Simulation summary

According to rev-vdW-DF2//r2SCAN+rVV10, the reaction Cd* + 2 F* + 2 HCOOH(g) → Cd vacancy + Cd(HCOO)2(g) + 2 HF(g) at a top Cd atom (originally bonded to 7 F) on CdF2 surface with (111) orientation (1.50 nm² supercell) (remark: r2SCAN+rVV10 missed its lab check on which materials etch) has an overall reaction energy per atom removed of 3.10 eV.
At the DFT-PBEsol level, the band of the bend of OH bonded to Si (mixed with the bend of OH bonded to Ru and Si; Si-O stretch of OH bonded to Si; the higher in wavenumber of 2 such; one mode per cell) at the reacting site before the step O-H* + O-Ru(C5H5)* → (O)2Ru* + CpH (earlier: RuCp2 binds at O-H and loses Cp as CpH) on amorphous SiO2 with 4.1 OH per nm² (1.5 nm² cell) (remark: such values missed their lab check in r2SCAN+rVV10; one small patch, and a learned potential made the glass) shows a wave number (harmonic) of 983 cm⁻¹.
According to DD-RSH-CAM, substitutional vanadium on the antimony site in stibnite Sb2S3 (Pnma) (4c site, 5-fold coordinated by sulfur, average site–S distance 2.70 Å) has a closest vanadium–sulfur distance, charge state 0 of 2.34 Å, a distance of the V atom from the lattice site, charge 0 of 0.38 Å, a closest vanadium–sulfur distance, charge state -1 of 2.46 Å, a distance of the V atom from the lattice site, charge -1 of 0.25 Å, a closest vanadium–sulfur distance, charge state -3 of 2.50 Å and a distance of the V atom from the lattice site, charge -3 of 0.25 Å.
According to PBE0-D3(BJ)/SMD//B3LYP-D4, SiF(OH)2(CH3) + S(O)2(OH)(OOH) → SiF(OH)2(OCH3) + H2SO4 (in water) (1 M undissociated species in pure water, implicit solvent only) (remark: checked against only a few measurements) has a ΔrG(25 °C) of -336.7 kJ/mol.
According to DFT-r2SCAN, an O atom (bonded to 3 In and 1 Zn; 3.86 Å from the defect) at interstitial H (charge -1; as H on metal; nearest metals In at 1.8 Å, In at 1.8 Å, In at 3.2 Å, In at 3.5 Å and In at 3.6 Å) in amorphous In-Zn oxide (In:Zn = 2:1) (remark: not checked against measurements; a learned potential made the glass; usually not the lowest form at this charge; includes a lasting rearrangement of the glass; without the cell's charged background, about 0.2 eV higher per unit of positive charge; with the core hole its sign may differ) has a ΔEB(O 1s, initial state) with respect to the pristine-film O average of -0.06 eV and an initial-state oxygen 1s core-electron binding energy minus that of the same atom without the defect of -0.46 eV.
According to DFT-r2SCAN, scandium diffusion by exchange with a vacancy in CoSi2 (Fm-3m) (from substitutional Sc on the Co sublattice plus an Co vacancy, the most stable pair having Sc on an Si site) has a q_Bader(Sc) at the transition state of 1.45 e, a μ(Sc) at the transition state of 0 Bohr magnetons, a relaxation volume at the saddle point of 13.2 Å3, a minimum Sc-Si distance at the transition state of 2.53 Å and a minimum Sc-Co distance at the transition state of 2.57 Å.
At the DFT-HSE06 level, interstitial O near the interface of SiO2 on 4H-SiC(11-20) (0.8 Å into the amorphous SiO2 from interface 1, bonded to 2 Si at charge 0, bonded to 2 Si at charge -2) (remark: one site in one model; the defect moves or rebonds away from this site) shows a total spin magnetisation in charge state 0 of 0.00 Bohr magnetons, a length of the shortest bond formed by the O atom, with Si, charge state 0 of 1.604 Å and an IAO charge of the O atom, charge state 0 of -0.89 e.
At the harmonic transition-state theory on RPBE//rev-vdW-DF2 level, the reaction AlH3(N(CH3)3)* → AlH3* + N(CH3)3* on Al/Co-terminated CoAl(110) precovered with 3.3 PF3 per nm² (0.91 nm² cell) (remark: no saddle, and the path may rise further; may be too fast, as any rise to the separated fragments isn't counted) shows a log10 kf(200 °C) in s⁻¹ of 11.6, a log10 kf(300 °C) in s⁻¹ of 12.1, a log10 kf(400 °C) in s⁻¹ of 12.6 and a base-10 logarithm of the reaction probability per incident gas molecule at 300 °C, if not blocked by the layer of 0.0.
At the optB88-vdW//rev-vdW-DF2 level, CO* → C* + O* on C-precovered Rh(211) (5.6 C atoms/nm²) (supercell area of 1.07 nm²) (remark: the same calculation in rev-vdW-DF2 missed its lab check on clean surfaces' barriers; the layer has a lower arrangement that the search missed; the layer rearranges into a lower form than its reference) shows a transition-state energy relative to the gas-phase reactant of 0.67 eV and a ΔΔE_TS (covered − clean, each vs. gas phase) of 1.01 eV.
At the RPBE level, Nb diffusion along the Σ7 (21-30)[0001] symmetric tilt grain boundary in hcp Ru (remark: the same calculation in r2SCAN missed its lab check; may depend on the cell's width) shows a Q along [0001] (formation + migration) of 3.13 eV, a minimum activation energy over directions, referenced to bulk diffusion of -1.59 eV and an Ea,gb(min) − Ea,bulk + ΔE_seg of -2.64 eV.
At the LC-ωPBE-D3(BJ)/SMD//B3LYP-D4 level, Si-Si oxidation in Si(SiH3)2F-SiH3 (Si cluster model) by aqueous H2O2 + NH3 (nonconcerted oxidation, 3 additional explicit H₂O, 1 M preformed etchant complex) (remark: this method missed its lab check) shows a Δ‡G at 25 °C (greatest increase from the reactants or any preceding local minimum) of 52.1 kJ/mol and a log10(k_Eyring/s⁻¹) per bond at 25 °C with 1 mol/L pre-associated etchant of 3.7.
According to r2SCAN+rVV10, one Ar atom in LaAlO3 glass (remark: not checked against measurements; a learned potential made the glass; in some cells counted from a lower form of the glass, or a structure isn't fully relaxed) has an energy of solution at the energetically preferred site (w.r.t. the free gas, negative means bound, median of 5 model cells) of 0.80 eV and a median solution energy over 5 cells with zero-point correction (most favourable site in each, relative to the free gas, negative if bound) of 0.83 eV.